First-principles data

[r²SCAN+rVV10] AlN (wurtzite), Li content 8.33% and P content 8.33% of cation sites, zero pressure, one Al40Li4P4N48 SQS, single-domain state: frozen-ion piezoelectric stress coefficient e33 = -0.38 C/m2, internal-relaxation part of the piezoelectric stress coefficient e33 = 1.66 C/m2, frozen-ion elastic constant C33 = 462 GPa
[r²SCAN+rVV10] wurtzite AlN doped with 16.7% B on the cation sites, (0001) film, -1% biaxial strain, one Al40B8N48 SQS, single-domain (remark: functionals disagree widely): frozen-ion piezoelectric stress coefficient e33 = -0.53 C/m2, internal-relaxation part of the piezoelectric stress coefficient e33 = 1.28 C/m2
[r²SCAN+rVV10] wurtzite GaN doped with O (12.5% of anion sites), charge-compensated by cation vacancies (4.17% of cation sites), no applied stress or strain, Ga46N42O6 cell, mono-domain: frozen-ion piezoelectric stress coefficient e33 = -0.81 C/m2, internal-relaxation part of the piezoelectric stress coefficient e33 = 1.62 C/m2, frozen-ion elastic constant C33 = 447 GPa
[r²SCAN+rVV10] Be-doped polar orthorhombic ZrO2 (Pca2₁) with Be on 3.12% of cation sites and charge-compensating vacancies on 1.56% of O sites, (111)-oriented film, ε = 0% (biaxial), one Zr31BeO63 special quasirandom structure, monodomain, x1 along the long cell axis, x3 along P referenced to fluorite (remark: functionals disagree widely): frozen-ion piezoelectric stress coefficient e33 = 0.63 C/m2, internal-relaxation part of the piezoelectric stress coefficient e33 = -2.84 C/m2
[r²SCAN+rVV10] GaN (wurtzite), Mg content 4.17% and Si content 4.17% of cation sites, zero pressure, one Ga44Mg2Si2N48 SQS, single-domain state: frozen-ion piezoelectric stress coefficient e33 = -0.83 C/m2, internal-relaxation part of the piezoelectric stress coefficient e33 = 1.65 C/m2, frozen-ion elastic constant C33 = 465 GPa
[r²SCAN+rVV10] AlN (wurtzite), Mg content 8.33% and Hf content 8.33% of cation sites, (0001) film, +3% biaxial strain, one Al40Mg4Hf4N48 SQS, single-domain: frozen-ion piezoelectric stress coefficient e33 = -0.25 C/m2, internal-relaxation part of the piezoelectric stress coefficient e33 = 3.02 C/m2, frozen-ion elastic constant C33 = 381 GPa
[r²SCAN+rVV10] GaN (wurtzite), Zn content 16.7% and Zr content 16.7% of cation sites, zero pressure, one Ga32Zn8Zr8N48 SQS, single-domain state: frozen-ion piezoelectric stress coefficient e33 = -0.93 C/m2, internal-relaxation part of the piezoelectric stress coefficient e33 = 2.71 C/m2, frozen-ion elastic constant C33 = 397 GPa
[r²SCAN+rVV10] wurtzite AlN with Ca on 8.33% of the cation sites and Zr on 8.33% of the cation sites, (0001) film at +1% biaxial strain, one quasi-random Al40Ca4Zr4N48 cell, single domain: frozen-ion piezoelectric stress coefficient e33 = -0.43 C/m2, internal-relaxation part of the piezoelectric stress coefficient e33 = 2.40 C/m2, frozen-ion elastic constant C33 = 401 GPa
[r²SCAN+rVV10] GaN (wurtzite), Li content 12.5% and Zr content 25% of cation sites, zero pressure, one Ga30Zr12Li6N48 SQS, single-domain state: frozen-ion piezoelectric stress coefficient e33 = -0.80 C/m2, internal-relaxation part of the piezoelectric stress coefficient e33 = 3.58 C/m2, frozen-ion elastic constant C33 = 357 GPa
[r²SCAN+rVV10] AlN (wurtzite), Mg content 16.7% and Si content 16.7% of cation sites, (0001) film, -1% biaxial strain, one Al32Mg8Si8N48 SQS, single-domain: frozen-ion piezoelectric stress coefficient e33 = -0.46 C/m2, internal-relaxation part of the piezoelectric stress coefficient e33 = 1.72 C/m2, frozen-ion elastic constant C33 = 487 GPa
[r²SCAN+rVV10] polar orthorhombic (Pca21) HfO2 with Ti on 3.12% of the cation sites, cell and ions relaxed to zero stress, single Hf31TiO64 SQS cell, single-domain state, 1 along the long axis, 3 along P measured from the fluorite phase: frozen-ion piezoelectric stress coefficient e33 = 0.63 C/m2, internal-relaxation part of the piezoelectric stress coefficient e33 = -2.10 C/m2, frozen-ion elastic constant C33 = 455 GPa
[r²SCAN+rVV10] wurtzite Al0.67Sc0.33N doped with 4.17% In on the cation sites, zero pressure, one Al30Sc16In2N48 SQS, single-domain state: frozen-ion piezoelectric stress coefficient e33 = -0.53 C/m2, internal-relaxation part of the piezoelectric stress coefficient e33 = 3.01 C/m2, frozen-ion elastic constant C33 = 359 GPa